Computed values

* interstitial-type H defect near the boundary of non-crystalline ZrO2 on non-crystalline Al2O3, on the a-Al2O3 side, 2.2 Å from interface 1, bonds: 1 O at charge +1, 1 Al at charge -1: HISS (remark: one site in one model; shallow levels aren't counted) thermodynamically stable charge state with E_F at the valence band maximum of amorphous ZrO2 1 e, charge state of lowest formation energy at the conduction band minimum of amorphous ZrO2 -1 e